Calculated properties

formula & space group & expt. & theory & remark & result \\
\hline
MoO$_3$ & Pnma & electronic permittivity 5.7, refractive index 2.3 & r²SCAN & has imaginary modes & electronic contribution to the dielectric constant 5.25; ionic dielectric constant ε$_{ion}$ 44.9; refr. index 2.29; birefringence Δn 0.502; electronic zero-frequency reflectivity R(0) 0.154; α$_e$ 7.73 Å³ per formula unit \\
BiMo$_2$O$_7$(O$_3$) & P2$_1$/m & - & r²SCAN+rVV10 and HSE06 & has imaginary modes & electronic contribution to the dielectric constant 4.05; refr. index 2.01; birefringence Δn 0.269; electronic zero-frequency reflectivity R(0) 0.113; α$_e$ 22.0 Å³ per formula unit; max. polar LO freq. 1083 1/cm \\
K$_2$NbCl$_6$ & P4/mnc & - & PBEsol+U & has imaginary modes & electronic contribution to the dielectric constant 3.16; ionic dielectric constant ε$_{ion}$ 6.25; refr. index 1.78; birefringence Δn 0.027; electronic zero-frequency reflectivity R(0) 0.078; α$_e$ 24.4 Å³ per formula unit \\
InS & R$\bar{3}$m & - & HSE06 & - & electronic contribution to the dielectric constant 5.95; refr. index 2.44; birefringence Δn 0.138; electronic zero-frequency reflectivity R(0) 0.175; α$_e$ 7.86 Å³ per formula unit \\